Relaxed structures from a DFT study of a Ga vacancy near the interface of Al2SiO5 on GaN(0001)

They can include metastable forms and reference structures, such as a clean host or a free molecule. Learned potentials proposed many of the starting structures, and made any amorphous part.

A periodic cell (Al60Ga149H8N150O152Si30, charge -2, net moment 1 μB), relaxed in HSE06:
549
Lattice="11.037 11.47 0 -11.92 11.47 0 0.5053 -0.5656 23.5528" pbc="T T T"
N 7.239 8.601 0.037
N -10.486 10.137 0.049
N -8.334 12.395 0.039
N 3.146 12.396 0.04
N 0.468 1.663 0.069
N 2.695 3.962 0.095
N -3.403 5.552 0.089
N -1.195 7.846 0.079
N -4.243 8.603 0.061
N 0.997 10.136 0.052
N -2.097 10.87 0.086
N 9.38 10.874 0.074
N 0.028 13.134 0.069
N 2.255 15.434 0.101
N -3.842 17.019 0.063
N -1.636 19.318 0.058
Ga 3.642 7.538 0.542
Ga -3.458 12.2 0.506
Ga 8.017 12.19 0.509
Ga -6.535 12.966 0.503
Ga 4.946 12.961 0.505
Ga -4.346 15.204 0.55
Ga 1.424 5.298 0.645
Ga -1.605 6.006 0.631
Ga -4.786 6.822 0.639
Ga -5.632 9.834 0.575
Ga 5.852 9.826 0.571
Ga -8.666 10.559 0.608
Ga 2.823 10.556 0.607
Ga 7.133 15.2 0.559
Ga -7.406 15.983 0.58
Ga 4.067 15.985 0.595
Ga 0.974 16.768 0.649
Ga -2.05 17.479 0.625
Ga -5.213 18.293 0.636
Ga 3.19 19.005 0.551
Ga -0.792 3 0.661
Ga 0.59 8.332 0.67
Ga -2.542 9.083 0.736
Ga -11.817 11.378 0.73
Ga -0.331 11.381 0.73
Ga -9.677 13.663 0.703
Ga 1.802 13.663 0.705
Ga -1.236 14.475 0.661
Ga 0.138 19.801 0.669
Ga -2.986 20.55 0.729
N -3.877 3.739 2.522
N -7.861 7.562 2.541
N 3.619 7.568 2.523
N -5.63 9.878 2.535
N 5.841 9.886 2.51
N -3.447 12.156 2.481
N 8.03 12.156 2.484
N -6.523 12.911 2.479
N 4.957 12.919 2.48
N -4.326 15.199 2.492
N -7.404 15.964 2.54
N -0.786 2.98 2.601
N 1.435 5.298 2.592
N -1.649 6.038 2.582
N -4.754 6.808 2.592
N 0.567 8.333 2.599
N -2.529 9.098 2.648
N -8.72 10.618 2.563
N 2.758 10.621 2.562
N -11.823 11.38 2.64
N -0.345 11.379 2.643
N -9.625 13.664 2.623
N 1.85 13.664 2.624
N -1.233 14.453 2.599
N 4.071 15.97 2.56
N 0.987 16.766 2.59
N -2.085 17.517 2.554
N -5.186 18.282 2.571
N 0.125 19.805 2.594
N -2.962 20.568 2.622
Ga 4.979 6.296 3.135
Ga -2.567 2.459 3.184
Ga 2.766 4 3.205
Ga -0.327 4.765 3.225
Ga -3.43 5.522 3.192
Ga -6.534 6.288 3.181
Ga 1.9 7.067 3.245
Ga -1.198 7.817 3.242
Ga -4.321 8.592 3.214
Ga -7.399 9.34 3.185
Ga 4.094 9.344 3.185
Ga -10.478 10.114 3.246
Ga 1.009 10.118 3.247
Ga -2.128 10.901 3.234
Ga 9.346 10.879 3.246
Ga 6.274 11.643 3.187
Ga -5.201 11.659 3.174
Ga -8.271 12.396 3.204
Ga 3.207 12.397 3.204
Ga -3.018 13.95 3.192
Ga -6.075 14.702 3.165
Ga 5.393 14.696 3.171
Ga 2.307 15.471 3.206
Ga -0.792 16.249 3.236
Ga -3.872 16.996 3.239
Ga 1.439 18.533 3.243
Ga -1.655 19.284 3.242
Ga 0.531 1.696 3.26
Ga 7.16 8.588 3.271
Ga 0.082 13.178 3.261
N 4.705 6.223 5.047
N -2.548 2.468 5.136
N -3.425 5.526 5.148
N -6.528 6.297 5.138
N 7.18 8.756 5.111
N -7.402 9.351 5.147
N 4.069 9.37 5.144
N -5.196 11.64 5.134
N 6.263 11.698 5.137
N -2.988 13.884 5.136
N -6.08 14.681 5.12
N 5.395 14.718 5.127
N -3.755 16.861 5.082
N 0.55 1.7 5.201
N 2.75 3.983 5.161
N -0.324 4.76 5.168
N 1.871 7.071 5.188
N -1.206 7.825 5.185
N -4.318 8.59 5.164
N -10.482 10.121 5.19
N 0.991 10.125 5.192
N -2.107 10.873 5.176
N 9.392 10.909 5.179
N -8.282 12.397 5.161
N 3.188 12.412 5.16
N 0.098 13.165 5.202
N 2.315 15.462 5.16
N -0.741 16.228 5.169
N 1.435 18.537 5.185
N -1.646 19.301 5.178
Ga 0.097 -0.09 5.832
Ga 2.318 2.206 5.815
Ga -0.786 2.974 5.788
Ga -3.876 3.733 5.767
Ga 4.538 4.47 5.802
Ga 1.449 5.276 5.8
Ga -1.653 6.033 5.78
Ga -4.767 6.798 5.771
Ga -7.837 7.571 5.8
Ga 3.65 7.617 5.83
Ga 0.559 8.347 5.833
Ga -2.549 9.093 5.799
Ga 8.876 9.073 5.785
Ga -5.648 9.864 5.792
Ga 5.862 9.851 5.787
Ga -8.722 10.617 5.822
Ga 2.765 10.629 5.824
Ga -0.345 11.384 5.832
Ga -3.431 12.146 5.799
Ga 8.039 12.145 5.784
Ga -6.516 12.921 5.781
Ga 4.951 12.939 5.782
Ga 1.867 13.685 5.811
Ga -1.244 14.46 5.778
Ga -4.303 15.234 5.756
Ga 4.073 15.986 5.775
Ga 0.994 16.744 5.798
Ga -2.153 17.502 5.761
Ga 0.099 19.808 5.826
N -0.78 2.979 7.74
N -3.877 3.737 7.722
N 4.498 4.501 7.736
N 1.437 5.277 7.748
N -1.646 6.038 7.724
N -4.773 6.798 7.723
N -7.833 7.567 7.746
N -5.653 9.867 7.747
N 8.054 12.164 7.741
N -6.537 12.927 7.731
N 4.937 12.944 7.732
N -1.224 14.446 7.736
N -4.32 15.187 7.72
N 4.063 15.987 7.729
N 0.998 16.747 7.748
N -2.089 17.509 7.715
N 0.092 -0.092 7.799
N 2.305 2.203 7.785
N 3.631 7.575 7.757
N 0.564 8.36 7.786
N -2.549 9.091 7.753
N 8.931 9.1 7.751
N 5.817 9.887 7.752
N -8.731 10.616 7.788
N 2.747 10.621 7.791
N -0.354 11.375 7.799
N -3.424 12.148 7.751
N 1.863 13.678 7.783
N 0.126 19.829 7.782
N 6.674 6.8 7.903
Ga -3.91 17.035 8.248
Ga -3.426 5.534 8.306
Ga 7.139 8.547 8.324
Ga -5.204 11.667 8.346
Ga 6.273 11.664 8.338
Ga -0.782 16.239 8.339
Ga -1.664 19.291 8.345
Ga 0.524 1.695 8.39
Ga -2.542 2.47 8.366
Ga 2.757 4.005 8.393
Ga -0.322 4.759 8.355
Ga -6.536 6.284 8.398
Ga 4.967 6.292 8.392
Ga 1.893 7.062 8.395
Ga -1.204 7.825 8.364
Ga -4.325 8.581 8.36
Ga -7.412 9.33 8.426
Ga 4.084 9.332 8.433
Ga -2.129 10.868 8.423
Ga 9.342 10.859 8.409
Ga -8.277 12.394 8.407
Ga 3.2 12.397 8.407
Ga 0.078 13.173 8.386
Ga -2.99 13.951 8.363
Ga -6.086 14.724 8.361
Ga 5.381 14.721 8.361
Ga 2.309 15.478 8.387
Ga 1.441 18.531 8.384
Ga -10.494 10.134 8.466
Ga 0.993 10.141 8.469
N -3.405 5.55 10.234
N -3.824 16.992 10.226
N -2.527 2.5 10.331
N -0.31 4.757 10.309
N 1.89 7.058 10.33
N -1.173 7.813 10.302
N -4.338 8.569 10.301
N 7.156 8.599 10.326
N -5.211 11.694 10.274
N 6.27 11.71 10.266
N -2.967 13.951 10.332
N -6.106 14.731 10.313
N 5.374 14.741 10.311
N -0.744 16.221 10.3
N 1.455 18.527 10.322
N -1.61 19.279 10.291
N 0.505 1.696 10.359
N 2.734 4 10.364
N -6.54 6.261 10.36
N 4.907 6.25 10.385
N -7.41 9.301 10.382
N 4.073 9.302 10.392
N -2.169 10.855 10.406
N 9.312 10.873 10.395
N -8.281 12.386 10.38
N 3.198 12.39 10.382
N 0.064 13.162 10.356
N 2.302 15.475 10.359
N -10.501 10.171 10.488
N 0.978 10.173 10.487
Ga -3.879 3.795 10.847
Ga -1.647 6.04 10.846
Ga 6.724 6.772 10.799
Ga -4.315 15.267 10.839
Ga -2.094 17.504 10.826
Ga 2.287 2.204 10.883
Ga -4.761 6.779 10.883
Ga 0.581 8.326 10.942
Ga -5.637 9.885 10.894
Ga 5.858 9.888 10.902
Ga 7.999 12.19 10.946
Ga -6.517 12.942 10.934
Ga 4.964 12.939 10.934
Ga 1.846 13.676 10.88
Ga 0.989 16.771 10.943
Ga 0.13 19.79 10.937
Ga -0.777 3.007 10.968
Ga 4.499 4.508 11.039
Ga 1.436 5.303 10.954
Ga -2.569 9.018 10.997
Ga 8.915 9.024 10.993
Ga -0.433 11.41 11.039
Ga 11.04 11.408 11.034
Ga -3.479 12.188 10.953
Ga -1.221 14.479 10.961
Ga 4.056 15.978 11.034
Ga -7.844 7.524 11.105
Ga 3.643 7.52 11.119
Ga -8.669 10.595 11.106
Ga 2.82 10.593 11.104
H -2.459 8.654 12.485
H -2.785 20.192 12.484
O -5.485 10.317 12.615
O 5.97 10.406 12.612
O -5.066 17.876 12.625
O 2.231 2.085 12.749
O -3.909 3.837 12.699
O -1.687 5.673 12.695
O -4.631 6.414 12.672
O 1.79 13.565 12.747
O -4.345 15.293 12.695
O -2.118 17.148 12.687
O 0.939 8.191 12.759
O -3.584 12.551 12.829
O 7.903 12.573 12.823
O -6.469 13.29 12.802
O 5.008 13.305 12.798
O 0.512 19.657 12.757
O -0.397 0.382 12.897
O -0.373 3.163 12.882
O 4.141 4.153 12.919
O 1.18 5.46 12.861
O 3.55 7.097 12.909
O -8.191 10.478 12.882
O 3.27 10.469 12.885
O -0.839 11.851 12.898
O -0.814 14.633 12.878
O 3.712 15.641 12.911
O 0.747 16.928 12.852
O 3.12 18.558 12.888
Al -4.811 13.738 13.409
Al 6.665 13.741 13.409
Al 0.611 1.778 13.509
Al -0.341 4.836 13.48
Al -3.286 5.433 13.494
Al 0.169 13.254 13.506
Al -0.779 16.31 13.469
Al -3.728 16.909 13.464
Al -8.057 13.721 13.599
Al 3.419 13.717 13.598
Al 2.145 6.656 13.794
Al 1.704 18.135 13.774
Al -2.421 11.661 13.875
Al 9.055 11.666 13.866
O -3.34 10.097 14.004
O 8.129 10.105 13.981
Si -5.025 10.074 14.097
Si 6.443 10.092 14.078
Al 6.351 7.049 14.209
Si 0.546 8.822 14.188
Si 0.108 20.293 14.185
Al -5.119 7.044 14.274
Si 4.274 4.771 14.439
O -10.141 10.203 14.45
Si -8.614 10.816 14.379
Si 2.859 10.811 14.381
Si 3.832 16.243 14.437
O -0.987 8.891 14.489
O 1.33 10.202 14.461
O -1.422 20.363 14.499
O -3.346 7.039 14.609
O -5.52 8.646 14.638
O 5.941 8.652 14.573
O -3.799 18.521 14.577
O -8.469 12.384 14.661
O 3.007 12.38 14.657
O 5.552 5.62 14.808
Al -2.648 8.639 14.841
Al 8.825 8.644 14.815
O 5.115 17.077 14.832
O -2.73 4.491 14.875
O -3.178 15.976 14.862
O 2.946 5.508 15.103
O 1.147 7.538 15.081
O -4.801 13.866 15.085
O 6.663 13.873 15.084
O -7.819 14.73 15.137
O 3.649 14.732 15.129
O 2.51 16.99 15.094
O 0.713 19.01 15.075
O 0.774 1.71 15.183
O -5.44 11.179 15.164
O 6.045 11.176 15.177
O 0.333 13.183 15.182
O -0.29 5.251 15.259
O -0.728 16.72 15.251
O -2.203 12.219 15.459
O 9.266 12.227 15.451
O -7.924 10.292 15.836
O 3.552 10.293 15.838
Si -1.716 4.761 16.021
Si -2.16 16.235 16.005
Al 0.1 6.756 16.436
O -2.866 9.238 16.412
O 8.594 9.244 16.387
Al -0.341 18.228 16.426
Al 1.077 0.833 16.573
Al -6.304 11.093 16.648
Al 5.169 11.099 16.65
Al 0.63 12.293 16.565
Si -5.244 13.904 16.577
Si 6.229 13.906 16.579
Al -8.277 13.862 16.73
Al 3.185 13.873 16.731
O -1.38 3.37 16.837
O -6.606 12.981 16.836
O 4.863 12.989 16.837
O -1.82 14.838 16.817
O -10.699 10.588 16.884
O 0.778 10.582 16.888
O 1.333 14.982 16.935
O -2.218 17.583 16.944
O 1.759 3.511 16.95
Al 2.773 5.034 16.96
O -1.778 6.112 16.956
Al -2.43 12.838 16.999
Al 9.041 12.818 17.002
Al 2.339 16.515 16.952
O -5.334 15.351 17.226
O 6.15 15.354 17.23
O -9.222 12.456 17.305
O 2.25 12.455 17.301
O 1.466 6.182 17.418
O -0.31 8.154 17.404
Al -8.816 10.641 17.386
Al 2.659 10.641 17.389
O 1.027 17.654 17.411
O -0.749 19.626 17.395
O -4.14 13.081 17.532
O 7.332 13.082 17.534
Al 0.223 3.241 17.676
O 3.993 3.869 17.749
O 3.89 6.596 17.696
Al -0.211 14.713 17.651
O 3.556 15.352 17.744
O 3.453 18.077 17.692
O -4.764 6.765 17.752
O 6.713 6.764 17.754
Si -3.328 9.7 17.829
Si 8.147 9.696 17.812
O -4.939 10.135 17.77
O 6.537 10.133 17.773
O -0.175 1.39 17.868
O -0.615 12.862 17.859
Si 0.403 9.424 17.977
Si -0.039 20.898 17.97
Al -3.042 6.729 18.231
O -9.447 9.054 18.189
O 2.032 9.051 18.193
O -7.261 10.798 18.208
O 4.215 10.801 18.21
O -2.547 11.186 18.229
O 8.932 11.185 18.214
Al -3.482 18.195 18.221
Al 1.975 18.791 18.448
Si -6.158 6.889 18.529
Si 5.318 6.882 18.529
Al 2.417 7.317 18.454
Al -6.376 15.537 18.601
Al 5.104 15.545 18.601
O -3.025 8.44 18.809
O 8.462 8.438 18.789
O -0.165 4.099 19.13
O -0.602 15.57 19.102
Al 5.441 10.046 19.213
Al -6.034 10.052 19.218
O -0.228 10.205 19.205
Al -1.165 11.629 19.244
Al 10.307 11.624 19.245
O -0.671 21.674 19.199
O -2.636 5.309 19.275
O -6.505 8.299 19.265
O 4.961 8.295 19.26
O -3.074 16.773 19.261
O -2.312 2.543 19.445
Al -4.375 13.199 19.397
Al 7.096 13.207 19.401
O -2.746 14.009 19.435
O 5.363 5.57 19.552
O -5.727 14.274 19.64
O 5.749 14.287 19.647
Si -2.137 15.551 19.637
O 4.924 17.049 19.555
Si -1.705 4.083 19.654
O -4.822 11.549 19.983
O 6.659 11.559 19.985
O 2.064 6.952 20.057
O 1.637 18.426 20.051
O -0.792 0.903 20.897
O -1.226 12.375 20.894
O -6.128 10.013 21.077
O 5.351 10.012 21.067
O 1.416 2.569 21.326
O -1.336 3.808 21.281
O 2.32 4.727 21.326
O -2.09 7.306 21.32
O 6.352 7.488 21.341
O 8.032 9.834 21.334
O -10.181 11.096 21.312
O 1.298 11.092 21.317
O -4.243 13.463 21.334
O 7.23 13.473 21.344
O 0.984 14.037 21.325
O -1.763 15.278 21.263
O 1.887 16.194 21.324
O -2.52 18.773 21.295
O -5.132 7.492 21.361
O -8.553 9.047 21.374
O 2.922 9.036 21.37
O -3.447 9.837 21.35
O -7.315 14.098 21.412
O 4.169 14.093 21.426
Al -2.037 2.144 21.543
Al -5.824 5.876 21.527
Al 5.664 5.872 21.524
O 0.282 6.025 21.486
Si 2.415 6.356 21.506
O 4.048 6.679 21.505
Al 4.604 8.434 21.546
O 0.233 8.644 21.47
Si -4.725 10.789 21.485
Si 6.755 10.787 21.48
Al -2.471 13.617 21.535
Si -5.68 14.405 21.517
Si 5.799 14.412 21.528
O -5.23 15.948 21.492
O 6.244 15.956 21.507
O -0.132 17.502 21.48
Si 1.962 17.825 21.506
O 3.6 18.153 21.515
O -0.202 20.116 21.454
Al 0.466 4.234 21.61
Al -6.878 8.437 21.556
Al 0.033 15.703 21.612
Al -3.555 8.127 21.72
Al 7.931 8.122 21.706
Al 0.829 0.991 21.769
Al 3.048 3.208 21.807
Si -9.96 9.593 21.832
Si 1.519 9.588 21.835
Al 0.393 12.461 21.769
Al 2.611 14.678 21.814
Si -0.605 7.314 21.879
Si -1.04 18.787 21.866
H -2.937 5 22.623
H -1.585 10.224 22.622
H 9.889 10.233 22.611
H -7.884 11.83 22.575
H 3.598 11.832 22.575
H -3.376 16.471 22.599
N 6.738 11.128 23.243
N -4.742 11.126 23.253
N -2.009 1.932 23.435
N 2.314 6.524 23.375
N -2.446 13.401 23.423
N -5.604 14.156 23.405
N 5.875 14.162 23.424
N 1.871 17.994 23.38
N 0.214 4.171 23.536
N -6.008 5.718 23.543
N 5.477 5.716 23.53
N -6.851 8.741 23.509
N 4.629 8.741 23.492
N -0.227 15.64 23.525
